Computed values

am-InGaZnO<sub>4</sub>, Ga atom (neighbours O at 1.81, 1.83, 1.84 and 1.89 Å; nearest metal Zn at 3.09 Å; 2.44 Å from the defect) at interstitial H (charge +1; as a hydroxyl; nearest metals Zn at 2.2 Å, Ga at 2.4 Å, In at 2.7 Å, Ga at 2.8 Å and In at 2.9 Å) | LAK ΔSCF on r²SCAN geometries (remark: not checked against measurements; a learned potential made the glass; without the cell's charged background, about 0.2 eV higher per unit of positive charge) | Ga 2p binding energy relative to the average for gallium in the defect-free film 0.21 eV